Computed values

Calculations on SrCu₂O₃ in Cmmm, No. 65 with GGA-PBEsol yield a density of states within about 0.2 eV of the Fermi level of 0.312 states/eV per atom. With r2SCAN meta-GGA, we obtain for WMo₂ in Fmmm, No. 69 (lattice fixed to that of NbMo₂) a density of states within about 0.2 eV of the Fermi level of 0.524 states/eV per atom and a mean Fermi velocity of 7.239 10⁵ m/s. Calculations on Zr₃C₂ in P6₃/mmc, No. 194 (lattice fixed to that of Ti₃C₂) with GGA-PBEsol yield a density of states within about 0.2 eV of the Fermi level of 0.146 states/eV per atom. With DFT-LDA, we obtain for CuS in P4₂/mmc, No. 131 (uniaxial strain ∥ [110]: -1%) a density of states within about 0.2 eV of the Fermi level of 0.359 states/eV per atom, a mean Fermi velocity of 6.702 10⁵ m/s, an energy relative to the unstrained cell of -0.146 meV/atom and a uniaxial stress, positive in tension of 0.274 GPa. Calculations on Ti2AlC MAX phase in P63/mmc with DFT-LDA yield a density of states within about 0.2 eV of the Fermi level of 0.351 states/eV per atom. With GGA-PBE, we obtain for AgNi2Sn in Pmm2 a density of states within about 0.2 eV of the Fermi level of 0.592 states/eV per atom. Calculations on ZnSiN2 in P-6m2 (at 4 GPa) with DFT-LDA yield a density of states within about 0.2 eV of the Fermi level of 0.365 states/eV per atom and a mean Fermi velocity of 3.598 10⁵ m/s. With AM05, we obtain for TaGeSi in Fdd2, No. 43 a density of states within about 0.2 eV of the Fermi level of 0.288 states/eV per atom.